clean (110) surface of molybdenum, reaction MoCl5 → MoCl4* + Cl* at a full inhibitor layer of HCOOH (bound by HCOOH → CHO2* + ½ H2; 7.2 per nm²), less one molecule per cell,, 1.54 nm² supercell
functional: rev-vdW-DF2//r²SCAN+rVV10
remark: not checked against measurements; a product has no bond to the surface, and might desorb; the inhibitors move aside, over an unknown barrier
reaction energy with the products still adsorbed, referenced to the separated reactants: -1.55 eV

monoclinic HfO<sub>4</sub>Zr (Pc, no. 7), N in an interstitial position (N<sub>i</sub>), ferroelectric orthorhombic phase with alternating (001) planes of Hf and Zr, q = -3, at the O site neighboring 2 Zr at 2.04–2.16 Å and 1 Hf at 2.13 Å
functional: r²SCAN
remark: metastable, as the same atoms form a lower defect
Q_O (Bader, single atom at r = 4.7 Å from the defect centre): -1.33 e

rutile TiO2 with 1 N for O and 1 interstitial H in 16 formula units, lowest arrangement found, stress-free, space group Cm, the ideal rutile cell's axes a ≤ b
functional: PBEsol on r²SCAN+rVV10 geometries
remark: not checked against measurements; the rutile cell can't hold a distortion that may lower it
avg. O Born effective charge (BEC, aa component): -3.06 e
⟨Z*<sub>bb</sub>⟩ of O: -3.13 e
⟨Z*<sub>cc</sub>⟩ of O: -3.77 e
avg. H Born effective charge (BEC, aa component): 0.54 e
⟨Z*<sub>bb</sub>⟩ of H: 0.36 e
⟨Z*<sub>cc</sub>⟩ of H: 0.35 e

interstitial C atom close to the interface between SiO<sub>2</sub> and 4H-SiC(11-20), 0.8 Å into the amorphous SiO2 from interface 1, bonded to 1 C + 1 O at charge +2, bonded to 1 C + 1 O + 1 Si at charge 0
functional: HSE06
remark: one site in one model; this method missed its lab check
C-13 isotropic hyperfine constant (A<sub>iso</sub>) on the maximum-spin atom, charge state +1: 244.8 MHz

Si(001)-2×1 with H termination, neutral Bi atom on Si's site, 2.36 nm² supercell
functional: r²SCAN+rVV10
remark: this method missed its lab check; the dopant has lost some of that site's bonds
segregation energy from the ninth atomic layer to the top atomic layer (negative if favourable): -0.28 eV

clean (0001) surface of ruthenium, pentakis(dimethylamido)tantalum adsorbed on a full inhibitor layer of butanethiol (bound by BuSH → C4H9S* + ½ H2; 5.7 per nm²), less one molecule per cell,, 1.57 nm² supercell
functional: r²SCAN+rVV10
remark: not checked against measurements
molecular adsorption energy (negative if bound): -0.69 eV

gas-phase dissociative electron attachment e⁻ + TeH(NMe2) → Te(NMe2) + H⁻
functional: B2GP-PLYP-D3(BJ)//ωB97X-D3(BJ)
remark: not checked against measurements
0 K thermochemical threshold energy: 1.90 eV

wz-AlN with a cation-site Gd concentration of 41.7%, unstressed, disorder represented by a single Al<sub>28</sub>Gd<sub>20</sub>N<sub>48</sub> quasirandom cell
functional: r²SCAN+rVV10
stiffened longitudinal acoustic velocity along c: 6.36 km s⁻¹